Compound; Space group; System; Functional; Remark; Result
Ru(chd)(CO)3 adsorbed on Ru(10-15); -; chd: 1,3-cyclohexadiene; rev-vdW-DF2; some starts fell apart, so it may be short-lived; "nearest-neighbor distance from adsorbate Ru to surface Ru 2.66 angstrom; shortest C–Ru bond length between adsorbate and surface 2.05 angstrom; shortest O–Ru bond length between adsorbate and surface 2.14 angstrom; length of the longest Ru-C bond within the adsorbed species 2.27 angstrom; d_max(C-C) within the adsorbate 1.54 angstrom; length of the longest C-O bond within the adsorbed species 1.32 angstrom"
neutral loss of C2H4 on electron ionization of gaseous Ni(C2H4)(CO)2 (products: Ni(CO)2⁺ + C2H4 + 2 e⁻); -; -; ωB97M-V//ωB97X-D3(BJ); "not checked against measurements; far from the other functionals; the double hybrid and the other functionals disagree"; 0 K thermochemical threshold energy 8.58 eV
wurtzite ZnO(10-10) (initially clean) at a coverage of 8.9 HBr/nm²; -; simulation cell with a 1.34 nm² cross-section parallel to the surface; r2SCAN+rVV10; a rebuilt layer, which a real surface needn't reach; "E_HOMO of the slab's top half (vs. vacuum level) -7.56 eV; LUMO level of the upper half of the slab relative to vacuum -5.87 eV"
reaction Al(C2H5)* → Al* + C2H5* on Al-terminated θ-CuAl2(001); -; -; rev-vdW-DF2; -; "Al-C bond length in the transition state (breaking bond) 2.39 angstrom; ν_imag of the transition state (magnitude, slab frozen) 38 cm^-1; Bader charge on the adsorbate in the transition state (net) -0.35 e; zero-point energy correction to the forward activation energy -0.03 eV"
reaction Sc(CH3NC(CH3)NCH2)(Me-amd)2* → Sc(Me-amd)2* + CH3NC(CH3)NCH2* on Al/Sc-terminated Al3Sc(111); -; Me-amd: N,N'-dimethylacetamidinate; rev-vdW-DF2; this method puts whole depositions too far uphill; reaction energy at infinite separation of the adsorbed species -0.30 eV
pyridine adsorbed on bare hexagonal La2O3(0001); -; undissociated, 0.83 molecules/nm²; RPBE-D3//r2SCAN+rVV10; -; adsorption energy (negative if bound) -0.59 eV
gas-phase dissociative electron attachment e⁻ + MoCl4(NCMe) → MoCl3(NCMe)⁻ + Cl; -; NCMe: acetonitrile; ωB97M-V//ωB97X-D3(BJ); not checked against measurements; 0 K thermochemical threshold energy 1.05 eV
GaNi2; #194; crystal structure from r2SCAN; r2SCAN with spin–orbit coupling; the lattice has imaginary phonons at 295 K in one or more functionals; "a-axis ρ₀λ figure of merit in the constant-mean-free-path approximation 9.38 ×10⁻¹⁶ Ω m²; resistivity–mean free path product for transport along c, constant-λ approximation 24.1 ×10⁻¹⁶ Ω m²; ρ×λ figure of merit (constant mean free path, from the isotropic average of the conductivity tensor) 11.8 ×10⁻¹⁶ Ω m²"
second intermediate in the aqueous cleavage of the Si-N bond of Si(OPO(OH)2)(OH)2-NHSiH3 (a cluster model of nitride in phosphoric acid) by water (helped by H3PO4); -; "3 further explicit waters, etchant at 1 mol/L, associative path; at this point: adduct"; B3LYP-D4/C-PCM; -; Si-N bond distance (bond to the leaving group) 2.027 angstrom
the reaction TiBr4(g) + 4 SiH2Cl2(g) → TiSi2(s) + 2 SiBr2(g) + 8 HCl(g); -; -; CCSD(T) with measured sublimation enthalpies and rev-vdW-DF2's formation energy of the solid; -; ΔH(298 K) of reaction 8.37 eV
decomposition of surface-bound SiI3N(CH3)2 to surface-bound N(CH3)2 and SiI3 on silicon-terminated Mo3Si(110); -; -; r2SCAN+rVV10//rev-vdW-DF2; "the same calculation in rev-vdW-DF2 missed its lab check; an adsorbate has partly split"; transition-state energy relative to the adsorbed reactant 0.40 eV
monolayer SnSe2 on a polar monolayer of α-In2Se3-type In2S3; -; 1×1 on 1×1 cells, the polar layer strained to fit, the polar layer's dipole towards SnSe2, which lies on its fourfold side; rev-vdW-DF2; not checked against measurements; "valence band offset (SnSe2 VBM minus polar-layer VBM) -0.449 eV; vacuum-aligned VBM of SnSe2 (vacuum taken below the polar layer) -7.573 eV; E_CBM(SnSe2) − E_vac(below the polar layer) -6.850 eV"
rutile TiO2; P42/mnm; interstitial H next to interstitial H, charge +1, spin 1/2, about C1 symmetry, nucleus: Ti with 6 O at 1.87 to 2.03 Å, 2.87 Å from the atom with the most spin; HSE06; "hardly checked against measurements for such a metal; this charge is never the stable one; much of the isotropic part may be the PAW potential's error; the orbital term is left out, and may be large"; ⁴⁷Ti Fermi contact term a_iso 1.78 MHz
the gas-phase reaction SnH3(OMe) → SnH4 + HCHO; -; -; ωB97M(2)//PBE0-D3(BJ); not checked against measurements; heat of reaction at 298 K (ΔH, negative if exothermic) 97.0 kJ mol⁻¹
the gas-phase dissociative electron attachment e⁻ + iPr → CMe2 + H⁻; -; parent molecule: isopropyl radical; B2GP-PLYP-D3(BJ)//ωB97X-D3(BJ); "not checked against measurements; a ground state's spin is unsure"; 0 K thermochemical threshold energy 3.92 eV
amorphous In-Ga-Zn oxide (In:Ga:Zn = 3:1:2); -; "O atom (bonded to 3 In and 1 Zn; 3.26 Å from the defect) at interstitial H (charge -1; as a hydroxyl; nearest metals In at 2.4 Å, In at 2.5 Å, Ga at 2.6 Å, Zn at 2.7 Å and Zn at 2.8 Å)"; LAK on r2SCAN geometries; "such values missed their lab check; a learned potential made the glass; metals trap two of the electrons, and in HSE06 such forms are almost never as stable as charge +1"; NQCC C_Q for ¹⁷O -1.79 MHz
LiAl; Fd-3m; Li on Al's site; r2SCAN + defect scattering theory; not checked against measurements; specific residual resistivity (dilute limit) 63.0 μΩ cm per at.%
cubic diamond (C); -; point defect Be(C), total magnetic moment 1 μB for q = -1 and 0 μB for q = -2; HSE06; -; "(-1/-2) charge transition level above the VBM 2.25 eV; (-1/-2) charge transition level below the CBM 3.05 eV"
bare α-Al2O3(0001); -; "surface Al atom (bonded to 3 O, and to N of the adsorbate; 0.3 Å above the adsorbate-free surface's top heavy atom; one of 3 alike) beside intact adsorbed W(NtBu)2(NMe2)2, coverage 0.73 per nm²"; PBEsol ΔSCF on r2SCAN+rVV10 geometries; "its lab check passed, but had no case like this; its calibration, in a metal, may not carry over"; Al 2p3/2 binding energy (referenced to the vacuum level of the adsorbate-free surface, calibrated to one measured line) 78.06 eV
gaseous InH2(NiPr2); -; name: (diisopropylamido)dihydridoindium; ωB97M-V//ωB97X-D3(BJ); -; ΔE_relax (cation, neutral geometry → cation geometry) -0.55 eV
ZnGaInO4; #10; Hf(In)-O(i) pair, Ga and Zn ordered in rows, charge 0, spin 1/2, on the In site with 6 O at a mean 2.19 Å, about Cs symmetry, nucleus: O with 1 Zn at 1.98 Å and 3 In at 2.09 to 2.21 Å, 2.51 Å from the atom with the most spin, mean of 2 alike; DD-PBE0 on HSE06 geometries; this charge is never the stable one; "a_iso(¹⁷O) -13.8 MHz; oxygen-17 anisotropic hyperfine constant b, defined by A∥ = a + 2b -5.01 MHz; ¹⁷O CQ 1.36 MHz; Voronoi spin population of the atom 0.028 electrons"
vacancy-compensated Ba-doped Hf0.75Zr0.25O2 (monoclinic, P21/c) with 3.12% Ba on cation sites and 1.56% vacancies on O sites; -; stress-free, Hf23Zr8BaO63 SQS supercell, one configuration; r2SCAN+rVV10; not checked against measurements; "shortest axis of the pseudocubic unit cell 5.099 angstrom; middle pseudocubic lattice parameter 5.223 angstrom; long-axis lattice parameter of the pseudocubic cell 5.272 angstrom"
Ga dangling bond back-bonded to three N atoms near the interface of SiO2 on the polar faces of Al0.25Ga0.75N; -; 0.6 Å into the Al0.25Ga0.75N from interface 1, the metal face, (0001), of Al0.25Ga0.75N against SiO2, total charge +1, reaction: Ga-H + H on an anion → bare Ga + H2; HSE06 + transition-state theory with a kT/h prefactor; "one path at one site in one model; the reactants have a lower arrangement; not checked against measurements"; "order of magnitude, log10(k/s⁻¹), of the forward rate with zero-point vibrational energy correction at 125 °C 10.1; order of magnitude, log10(k/s⁻¹), of the forward rate with zero-point vibrational energy correction at 400 °C 11.5"
Si0.5Ge0.5(100)-(2×1) with one H per dimer atom; -; "etch step H(g) → H (on its neighbour Ge), with the surface's Ge-Ge parted (the first reaction of H• near the Ge-Ge back bond of (*Ge)2GeH2; once the site has reacted with 1 H2), simulation cell with a 1.22 nm² cross-section parallel to the surface"; r2SCAN+rVV10; "not checked against measurements; one random arrangement of the alloy"; energy of reaction, separated reactants to product -0.87 eV